{"compound": "orthorhombic La₃Rh₂Ge₃", "space_group": "Cmcm, #63", "method": "DFT (r2SCAN)", "formation energy [eV per atom]": -0.93}
{"compound": "hawleyite (cadmium(II) sulfide)", "method": "r2SCANh", "magnetic moment [μB per atom]": 0.00}